Calculated properties

Task: estimate the MACE-MPA-0 (machine-learned potential) result for Al2CTe [P-4m2] (remark: doubtful: it relaxed to a cell whose proportions differ from the given one's by over 8%; without LO-TO splitting).
Answer: highest Γ-point phonon frequency 650 1/cm

Q: What does PBEsol give for WNbGeC$_{3}$ [#156] (remark: without LO-TO splitting)?
A: The highest Γ-point phonon frequency is 670 1/cm.

Task: estimate the PET-OMAD-S (machine-learned potential) result for Al$_{3}$GaAs$_{4}$ [#156] (on the lattice of InAl3As4) (remark: without LO-TO splitting).
Answer: highest Γ-point phonon frequency 346 1/cm

Task: estimate the PBEsol result for Pb$_{2}$PdLaSi [#107] (remark: without LO-TO splitting).
Answer: highest Γ-point phonon frequency 367 1/cm

Task: estimate the r2SCAN result for Al$_{2}$Ca$_{2}$S$_{5}$ [#46] (remark: without LO-TO splitting).
Answer: highest Γ-point phonon frequency 459 1/cm

Task: estimate the PBEsol result for BaLaCu4 [P6/mmm] (remark: without LO-TO splitting).
Answer: highest Γ-point phonon frequency 172 1/cm

Task: estimate the PBEsol result for Ga$_{5}$In$_{2}$As$_{7}$ [#119] (remark: without LO-TO splitting).
Answer: highest Γ-point phonon frequency 265 1/cm

Task: estimate the r2SCAN result for PtLiCsF$_{6}$ [#149] (remark: without LO-TO splitting).
Answer: highest Γ-point phonon frequency 589 1/cm

Q: What does SevenNet-l3i5 (machine-learned potential) give for Al$_{4}$InRhY [#123] (remark: without LO-TO splitting)?
A: The highest Γ-point phonon frequency is 326 1/cm.

Task: estimate the MACE-MPA-0 (machine-learned potential) result for PbSn4Te5 [R-3m] (remark: without LO-TO splitting).
Answer: highest Γ-point phonon frequency 131 1/cm

Q: What does SevenNet-l3i5 (machine-learned potential) give for Hg$_{6}$BeSe$_{5}$Te$_{2}$ [#160] (remark: without LO-TO splitting)?
A: The highest Γ-point phonon frequency is 472 1/cm.

Task: estimate the r2SCAN result for AgNaBeSiSe$_{4}$ [#82] (-0.8% uniaxial strain along [110]) (remark: without LO-TO splitting).
Answer: highest Γ-point phonon frequency 489 1/cm

Q: What does PBEsol give for AlMg$_{3}$B$_{8}$ [#191] (remark: without LO-TO splitting)?
A: The highest Γ-point phonon frequency is 871 1/cm.

Task: estimate the HSE06 result for Fe$_{2}$Nb$_{5}$Ta [#139] (remark: without LO-TO splitting).
Answer: highest Γ-point phonon frequency 240 1/cm

Q: What does PBEsol give for In$_{2}$BaO$_{4}$ [#227] (at 6 GPa) (remark: without LO-TO splitting)?
A: The highest Γ-point phonon frequency is 613 1/cm.

Task: estimate the r2SCAN+D3(BJ) result for Pd$_{3}$Rb$_{2}$Se$_{4}$ [#69] (remark: without LO-TO splitting).
Answer: highest Γ-point phonon frequency 253 1/cm